DFT results

## interstitial O near the a-Al2O3/a-InGaZn4O7 interface, z = 6.4 Å into a-InGaZn4O7 (z = 0 at interface 2), nearest bonded atoms 3 In at q = 0 and 3 In at q = -2
r2SCAN results
remark: one site in one model; a metastable level in HSE06; the glass itself may hold the carrier; the defect moves or rebonds away from this site; its depth differs with its charge; the same calculation in HSE06 missed its lab check
Fermi level above the amorphous InGaZn4O7 VBM at which charge states 0 and -1 have equal formation energy: 1.03 eV

## near-interface N_O plus H in an a-HfO2/a-InGaZn4O7 stack, in the amorphous InGaZn4O7, 6.7 Å away from interface 1
HISS results
remark: one site in one model; the passivant doesn't stay bonded at the defect; includes a wider rearrangement of the stack; an unsure charge correction; its depth differs with its charge; the same calculation in HSE06 missed its lab check
Fermi level above the amorphous InGaZn4O7 VBM at which charge states +6 and 0 have equal formation energy: 2.35 eV